DFT results

With r²SCAN with the RPA's correction, we obtain for a neutral Ti vacancy (V_Ti) in tetragonal TiNi2Rh [P4/mmm] an energy of a vacancy of Ti with the RPA's correction of 3.85 eV.